| formula | space group | system | theory | remark | isotropic component of the ⁹¹Zr hyperfine tensor [MHz] |
|---|---|---|---|---|---|
| HfZrO₄ | Pc | O-site N adjacent to Hf-site Ga, polar orthorhombic phase, Hf and Zr in alternate (001) planes, charge +3, spin 1/2, on the O site with 1 Hf and 2 Zr at a mean 2.11 Å, about C1 symmetry, nucleus: Zr with 7 O at 2.03 to 2.36 Å, 3.31 Å from the atom with the most spin | PBEsol on HSE06 geometries | the isotropic part is numerically unsure by about 3 MHz; the isotropic part lacks core polarization | -14.4 |
| monoclinic ZrO2 | P21/c | Ge on Zr's site next to Nb on Zr's site, charge -2, spin 1/2, about C1 symmetry, nucleus: Zr with 7 O at 2.05 to 2.28 Å, 3.42 Å from the atom with the most spin | PBEsol on HSE06 geometries | hardly checked against measurements for such a metal; the isotropic part is numerically unsure by about 3 MHz; the isotropic part lacks core polarization | -13.7 |